First-principles data

When ordered Mg₀.₈Zn₀.₂O in R-3m, rhombohedral (+1.6% biaxial strain in the (0001) plane) is calculated with r2SCAN, the strain energy per atom is 5.575 meV/atom and the average of the two in-plane principal stresses (tension taken as positive) is 6.106 GPa.
When Ca₂Cs₄Te₃S in Cm, monoclinic (+3% shear strain between [001] and [010]) is calculated with r2SCAN, the strain energy per atom is 0.297 meV/atom and the σ_shear is 0.091 GPa.
When chalcopyrite-type ZnSiP₂ (-3% uniaxial strain along [110]) is calculated with r2SCAN+D3(BJ)-ATM, the strain energy per atom is 8.461 meV/atom and the uniaxial stress (+ tensile, − compressive) is -4.894 GPa.
When Al₅C₃N in P6₃mc, hexagonal (-0.5% uniaxial strain along [11-20]) is calculated with r2SCAN, the strain energy per atom is 0.275 meV/atom and the uniaxial stress (+ tensile, − compressive) is -1.565 GPa.
We ran PBEsol+D3(BJ) on MgZnTe2 in P-4m2 (-2.4% uniaxial strain along [001]) and found that its strain energy per atom is 1.626 meV/atom and its uniaxial stress (+ tensile, − compressive) is -0.700 GPa.
We ran r2SCAN+D3(BJ) on ordered GaSe₀.₇₅S₀.₂₅ in P6₃mc, hexagonal (+2.4% biaxial strain in the (0001) plane, other dimensions held) and found that its strain energy per atom is 10.97 meV/atom and its average of the two in-plane principal stresses (tension taken as positive) is 2.918 GPa.
When Sn2PtSe6 in P-31m (+0.75% biaxial strain in the (0001) plane) is calculated with r2SCAN+rVV10, the strain energy per atom is 1.211 meV/atom and the average of the two in-plane principal stresses (tension taken as positive) is 1.021 GPa.
We ran MACE-MPA-0 (machine-learned potential) on Cd₄SSe₂Te in R3m, rhombohedral (+2% biaxial strain in the (10-10) plane, other dimensions held) and found that its strain energy per atom is 6.680 meV/atom and its average of the two in-plane principal stresses (tension taken as positive) is 1.668 GPa.